Simulation summary

Compound; Symmetry; Case; Functional; Remark; Result
ordered Cs₀.₅K₀.₅NaTe(11-20) slab; P-3m1, no. 164; d_slab = 10.7 Å; MS-PBEl; -; electron affinity (EA) 1.60 eV
Cu1 Fe1 Hf2(110) slab; Fm-3m, no. 225; d_slab = 8.9 Å; PBEsol+DMFT; -; "long-time d-shell moment in the paramagnet (maximum over sites) 0.293 μB; maximum short-time (τ = 0) d-shell moment 1.789 μB; mass enhancement m*/m 1.162"
YbNi2B2C; I4/mmm; (100) surface, 3.5 Å film; MS0; -; electron work function 3.94 eV
B2 K2 O6 Zr1; R-3m, no. 166; Sr replacing K, 1 in every 8 substituted; revPBE0; -; "theoretical largest spacing between adjacent energy levels near the Fermi level 4.500 eV; theoretical occupied-unoccupied gap 1.655 eV; total spin moment ms of the cell 1 μB; largest atomic spin magnetic moment 0.506 μB"
Au1 C2 K1; P4/mmm, no. 123; -; r2SCAN; -; "cell length a 4.252 Å; c-axis length 5.193 Å"
B1 Ca1 La2 Sn1; C2/m, no. 12; -; PBEsol; -; N(E) within ~0.4 eV of EF 0.615 states/eV per atom
Ca1 Ga4; I4/mmm, no. 139; -; BEEF-vdW; doubtful: it includes the strain energy of another functional's geometry; E_form -0.33 eV/atom
C4 Mo2 Ta1 W1; P3m1, no. 156; -; HSE12; -; N(E) within ~0.4 eV of EF 0.241 states/eV per atom
Pt1 S6 Sn1 Ti1; R3, no. 146; -; SevenNet-0+D3(BJ) (machine-learned potential); doubtful: it relaxed to a cell whose proportions differ from the given one's by over 8%; atomic volume 19.0 Å³/atom
RbCl2F; P4/mmm; -; r2SCAN; -; electron effective mass 0.55 mₑ
Se3 Sn1(100) slab; P2₁/m, no. 11; d_slab = 16.8 Å; HSE06; -; electron affinity (EA) 4.60 eV
2H-NbSe2; P63/mmc; -; HSE06+D3(BJ); -; N(E) within ~0.4 eV of EF 0.610 states/eV per atom
ordered Ga₀.₆Al₀.₄P(100) slab; Imm2, no. 44; d_slab = 3.9 Å; PBEsol; -; theoretical direct band gap 1.968 eV
ordered Mg₀.₅Zn₀.₃₇₅Hg₀.₁₂₅F; R-3m, no. 166; -; PET-MAD-S 1.6 (machine-learned potential); -; atomic volume 16.4 Å³/atom
ZrPd14Au; P4/mmm; neutral O interstitial, 32-atom cell, from the pure elements; MACE-MPA-0 (machine-learned potential); -; defect formation energy 0.05 eV
delafossite copper indium oxide; -; Pd replacing In, 1 in every 7 substituted; HSE06; doubtful: it includes the strain energy of another functional's geometry; substitutional energy 3.78 eV
Ge1 Pd5 Sn1; P4/mmm, no. 123; neutral Pd vacancy (11-fold site), 28-atom host supercell; HSE03; -; N(E) within ~0.4 eV of EF 0.205 states/eV per atom
ordered SrCuSb₀.₇₅As₀.₂₅; I4mm, no. 107; -; HSE06; doubtful: it includes the strain energy of another functional's geometry; formation energy referenced to the P4/nmm phases of SrCuAs and SrCuSb 7.892 meV per atom
NaScAsPO7; P1; -; MACE-MPA-0 (machine-learned potential); -; bulk modulus B 97 GPa
TaNbMo2S8; Pmm2; Bi substituting for Nb, 1 in 4; HSE06+D3(BJ); -; N(E) within ~0.4 eV of EF 0.146 states/eV per atom
Au1 Ga3 Mg3 Pd2; P-62m, no. 189; neutral Ga vacancy, 27-atom host supercell; r2SCAN; -; "mean radial displacement of the defect's first coordination shell (positive outward) -0.009 Å; max. displacement of host atoms 0.200 Å"
Sb1 Ti5(010) slab; Cmmm, no. 65; d_slab = 13.0 Å; SCAN+rVV10; doubtful: it includes the strain energy of another functional's geometry; E_surf 2.42 J m-2
Ca3S5O; Imm2; -; HSE06; -; atomic volume 22.6 Å³/atom
ordered ZnSn₀.₅Ge₀.₅As₂; I-4, no. 82; -; r2SCAN; -; bulk modulus B 67 GPa
Cu1 In1 Sn1(11-20) slab; R-3m, no. 166; d_slab = 4.5 Å; HSE06; -; theoretical energy gap 0.00 eV
NbCo6Al5; Cmmm; -; SevenNet-l3i5 (machine-learned potential); -; atomic volume 12.2 Å³/atom
alpha-germanium selenide; Pnma, no. 62; Co replacing Ge, 1 in every 16 substituted; r2SCAN; doubtful: it includes the strain energy of another functional's geometry; substitutional energy 0.64 eV
Ca4 O6 Pd1; R-3c, no. 167; La replacing Ca (6-fold site), 1 in every 16 substituted; r2SCAN; doubtful; substitutional energy 0.11 eV
ordered Rb₀.₅K₁.₅AuP; Pm, no. 6; neutral P vacancy (site 1 of 2), 32-atom host supercell; DD-r²SCANH; -; "theoretical largest spacing between adjacent energy levels near the Fermi level 0.948 eV; total spin moment ms of the cell 1 μB; largest atomic spin magnetic moment 0.026 μB"
La1 Mg1 Rh1 Si2(100) slab; I-4m2, no. 119; d_slab = 8.2 Å; vdW-DF-cx; -; N(E) within ~0.2 eV of EF 0.635 states/eV per atom
B4 Pu1 Ru1; Cmmm, no. 65; Hf replacing Pu, 1 in every 4 substituted; PET-OMat-S (machine-learned potential); not the ground state; substitutional energy -0.01 eV
Ir1 Ni3 Zr2; R-3m, no. 166; -; PET-OMat-S (machine-learned potential); -; E_form -0.57 eV/atom